DFT results

According to PBEsol on HSE06 geometries, Cu on the Ga site (Cu$_{Ga}$) in wurtzite gallium mononitride (space group P6$_3$mc) (charge 0, spin 1, about Cs symmetry, nucleus: Ga with 4 N at 1.91 to 1.95 Å, 3.22 Å from the atom with the most spin, mean of 2 alike) (remark: the isotropic part lacks core polarization) has a gallium-69 contact hyperfine constant of -9.62 MHz and a ⁶⁹Ga anisotropic hyperfine parameter b (A∥ = a + 2b) of 0.61 MHz.